rVV10 predicts that the (110) face of SnTiO₄ (I4₁md) (7.1 Å slab) (remark: doubtful: it includes the strain energy of another functional's geometry) has a surface energy of 1.2 J m-2. MACE-MPA-0 (machine-learned potential) gives the (001) face of LiCoAs (P4/nmm) (12.3 Å slab) a surface energy of 0.4 J m-2. PBEsol+D3(BJ) gives the (11-20) face of BaHgO₂ (R-3m) (6.3 Å slab) a surface energy of 0.7 J m-2. MEAM (force field) predicts that the (110) face of CoNi (P4/mmm) (5.2 Å slab) has a surface energy of 2.0 J m-2. DFT-PBEsol gives the (110) face of L10 AuAg (10.3 Å slab) (remark: doubtful: it includes the strain energy of another functional's geometry) a surface energy of 1.4 J m-2. DFT-PBEsol predicts that the (001) face of fcc zinc metal (7.7 Å slab) has a surface energy of 1.1 J m-2. When Zn (P63/mmc) is measured, the mean surface energy is 0.83 J/m² (solid-vapor, at the melting point). DFT-PBE predicts that the (111) face of L12 PdAu₃ (9.3 Å slab) (remark: doubtful: it includes the strain energy of another functional's geometry) has a surface energy of 0.8 J m-2. DFT (LDA) gives the (010) surface of TiTaW2 (Cmm2) (6.8 Å film) a surface energy of 3.0 J m-2. DFT-PBEsol gives the (100) face of RuPdGe₂ (P2₁) (14.5 Å slab) a surface energy of 1.1 J m-2. RPBE predicts that the (0001) face of InCu₃O₂ (R-3m) (9.8 Å slab) (remark: doubtful: it includes the strain energy of another functional's geometry) has a surface energy of 0.0 J m-2. DFT-PBE predicts that the (100) face of SrBiO₂I (Cmcm) (8.8 Å slab) (remark: doubtful: it includes the strain energy of another functional's geometry) has a surface energy of 0.9 J m-2. DFT-PBEsol gives the (10-10) face of Sc₂Al (P6₃/mmc) (8.4 Å slab) a surface energy of 1.6 J m-2. PET-OMat-S (machine-learned potential) gives the (10-10) face of YAgPb (P-62m) (19.6 Å slab) a surface energy of 1.0 J m-2. DFT-PBEsol predicts that the (11-20) face of ordered Mg₀.₂₅Cd₀.₅Zn₀.₂₅S (P3m1) (4.0 Å slab) has a surface energy of 0.4 J m-2. DFT-PBE predicts that the (11-20) face of ordered GaP₀.₅As₀.₅ (P3m1) (4.0 Å slab) has a surface energy of 0.4 J m-2. PBE+D3(BJ) predicts that the (010) face of BiSb₃Se₃Te₃ (Cm) (4.2 Å slab) (remark: doubtful: it includes the strain energy of another functional's geometry) has a surface energy of 0.4 J m-2.